Formula & Space group & Case & Method & Surface energy per unit area [J/m2] \\
\hline
orthorhombic SrCaMn2Bi2H2 & Pmma, #51 & (1 1 2)-oriented surface & DFT-r2SCAN & 0.5 \\
tetragonal MnB4 (manganese boride) & P4_2/nmc, #137 & (1 0 1)-oriented surface & DFT-r2SCAN & 0.4 \\